rev-vdW-DF2 predicts that subsurface interstitial O under the Al/Rh-terminated RhAl(110) surface (1.3 O atoms/nm², most stable site up to 2.15 Å deep) has a smallest of the three oxygen vibration frequencies in the rigid-lattice approximation of 89 cm^-1, a second lowest of the three O normal-mode frequencies in a rigid host of 485 cm^-1 and a highest of the three vibrational frequencies of O (host atoms fixed) of 645 cm^-1.
r2SCAN ΔSCF predicts that a hydroxyl's O at interstitial H (charge -1; with two electrons trapped on metals) in amorphous oxide with a metal composition of In:Ga:Zn = 2:1:1 (remark: a learned potential made the glass; without the cell's charged background, about 0.2 eV higher per unit of positive charge; most sites may ionize in a larger cell; some sites aren't minima in HSE06; most sites include a lasting rearrangement of the glass; most sites are probably less stable than at charge +1) has an average O 1s binding energy shift of the 4 O atoms coordinated by 1 In, 1 Ga and 1 Zn, with respect to the O average in the defect-free film of 1.84 eV and an average O 1s binding energy of the 4 sites bonded to 1 In and 2 Zn minus the average for O in the defect-free film of 0.72 eV.